Simulation summary

When the (110) surface of Lu2Si2O7 [C2/m] (15.8 Å film) is calculated with r2SCAN, the ionization potential (IP) is 7.0 eV. We ran HSE06 on the (11-20) surface of MgZn2Te3 [P3m1] (8.9 Å film) and found that its ionization potential (IP) is 6.0 eV. When the (111) surface of K2S [Fm-3m] (17.2 Å film) is calculated with LDA, the ionization potential (IP) is 3.1 eV. We ran LDA on a (110) film of AlAs (about 12 Å thick) and found that its ionization potential (IP) is 5.4 eV.